{"formula": "SiTi2", "sg": "I4/mcm", "xc": "PBEsol", "density [g/cm³]": 4.53, "energy above competing phases [meV/atom]": 8, "states at Fermi level [per eV per atom]": 0.47}
{"formula": "antiperovskite AsMg3N", "xc": "r2SCAN+rVV10", "density [g/cm³]": 3.64, "energy above competing phases [meV/atom]": -49, "cohesive energy [eV/atom]": 3.58}
{"formula": "GeNiTm", "sg": "Pnma", "xc": "r2SCAN", "density [g/cm³]": 9.86, "energy above competing phases [meV/atom]": -50, "states at Fermi level [per eV per atom]": 0.49}
{"formula": "Ag2CeSi2", "sg": "I4/mmm", "xc": "r2SCAN", "density [g/cm³]": 7.10, "energy above competing phases [meV/atom]": -15, "cohesive energy [eV/atom]": 4.26, "states at Fermi level [per eV per atom]": 0.28}
{"formula": "Be3CdSe4", "sg": "R3m", "xc": "r2SCAN", "density [g/cm³]": 4.78, "energy above competing phases [meV/atom]": 93, "cohesive energy [eV/atom]": 3.62}
{"formula": "PdTe2", "sg": "P-3m1", "xc": "vdW-DF-cx", "density [g/cm³]": 8.29, "energy above competing phases [meV/atom]": -47, "states at Fermi level [per eV per atom]": 0.49, "measured": "density = 8.29 g/cm³ (CdI2 type, polycrystal)"}
{"formula": "O6SrTa2", "sg": "C2/c", "xc": "r2SCAN+rVV10", "density [g/cm³]": 7.91, "energy above competing phases [meV/atom]": 93, "cohesive energy [eV/atom]": 7.22}
{"formula": "Ba4I3S", "sg": "R-3m", "xc": "r2SCAN", "density [g/cm³]": 5.01, "energy above competing phases [meV/atom]": 22, "cohesive energy [eV/atom]": 3.63, "states at Fermi level [per eV per atom]": 0.56}
{"formula": "GdNpTe4", "sg": "P4mm", "xc": "r2SCAN", "density [g/cm³]": 8.30, "energy above competing phases [meV/atom]": 23, "cohesive energy [eV/atom]": 4.22, "states at Fermi level [per eV per atom]": 0.19}
{"formula": "C2CaO6Sr", "sg": "Pmc2_1", "xc": "r2SCAN", "density [g/cm³]": 3.34, "energy above competing phases [meV/atom]": 3, "cohesive energy [eV/atom]": 6.04}
{"formula": "TiV3", "sg": "Fm-3m", "xc": "r2SCAN", "density [g/cm³]": 5.55, "energy above competing phases [meV/atom]": 21, "states at Fermi level [per eV per atom]": 1.14}
{"formula": "Sr3Cu2Si3", "sg": "Cmcm", "xc": "r2SCAN", "density [g/cm³]": 4.13, "energy above competing phases [meV/atom]": 59, "cohesive energy [eV/atom]": 3.79, "states at Fermi level [per eV per atom]": 0.51}
{"formula": "PmHg2Te", "sg": "Cmcm", "xc": "r2SCAN+rVV10", "density [g/cm³]": 10.38, "energy above competing phases [meV/atom]": -16, "states at Fermi level [per eV per atom]": 0.49}
{"formula": "Hf4Se", "sg": "P2/c", "xc": "r2SCAN", "density [g/cm³]": 11.66, "energy above competing phases [meV/atom]": 174, "cohesive energy [eV/atom]": 5.98, "states at Fermi level [per eV per atom]": 0.58}
{"formula": "Al4Sb3As", "sg": "I-42m", "xc": "r2SCAN", "density [g/cm³]": 4.11, "energy above competing phases [meV/atom]": 17, "cohesive energy [eV/atom]": 3.45}
{"formula": "Mn2Co4GaGe", "sg": "P4/mmm", "xc": "r2SCAN", "density [g/cm³]": 8.85, "energy above competing phases [meV/atom]": -5, "cohesive energy [eV/atom]": 4.25, "states at Fermi level [per eV per atom]": 0.46}